CrAl4 (I4/m), ferromagnetic order; GGA-PBEsol; polycrystalline shear wave velocity 2.770 km/s; Debye temperature (elastic) 384.3 K
Ti3Pt2NiSi3 (P3m1), +1% uniaxial strain along [11-20]; PET-OMat-S (machine-learned potential); atomic volume 16.3 Å^3/atom